C2ClNO (P-1), at 6 gigapascals / DD-RSH-CAM / calculated band gap: 6.03 eV
HfAuAg (I4mm) / DFT (PBEsol) (remark: without LO-TO splitting) / highest zone-center phonon: 170 cm-1
Hf2MnRu (Fm-3m) / rMS-RPBEl / density of states within about 0.2 eV of the Fermi level: 0.817 states/eV per atom / mean Fermi velocity: 4.066 10⁵ m/s / spin polarisation near the Fermi level: -17.70 % / largest spin moment on one atom: 0.129 μB
K2CdSiS4 (I-42m) / r2SCAN meta-GGA / hole mass (harmonic mean over directions): 1.600 m_e
NbPd2P2 (P-3m1) / r2SCAN meta-GGA / density of states within about 0.2 eV of the Fermi level: 0.519 states/eV per atom / Drude plasma energy (mean over directions): 4.989 eV / Drude plasma energy (in the basal plane): 4.680 eV / Drude plasma energy (along c): 5.557 eV / resistivity times mean free path, ρλ (mean over directions): 11.51 10⁻¹⁶ Ω m² / resistivity times mean free path, ρλ (in the basal plane): 12.86 10⁻¹⁶ Ω m²
WInO4 (Cmmm), +3% (001) biaxial strain, out-of-plane dimension fixed / PET-MAD-S 1.6 (machine-learned potential) (remark: without LO-TO splitting) / highest zone-center phonon: 767 cm-1
Mg2EuAs2 (P-3m1), -1.5% (0001) biaxial strain, out-of-plane dimension fixed / DFT (PBEsol) / magnetic moment: 1.40 μB/atom
V6CoPd (Pm-3) / HSE06 hybrid DFT / volume: 12.8 Å³/atom
Sc3N2 (P-3m1) / PET-OMAD-S (machine-learned potential) / volume: 13.7 Å³/atom
CsYSnCl6 (P312), -0.75% biaxial strain in the (0001) plane / PET-OMAD-S (machine-learned potential) / volume: 36.4 Å³/atom
SrCa5P3At3 (Cm), at 3 gigapascals / DFT (PBEsol) (remark: without LO-TO splitting) / highest zone-center phonon: 289 cm-1
Ta3Nb4 (I4/mmm), -2.4% (001) biaxial strain, out-of-plane dimension fixed / PET-OMAD-S (machine-learned potential) (remark: without LO-TO splitting) / highest zone-center phonon: 213 cm-1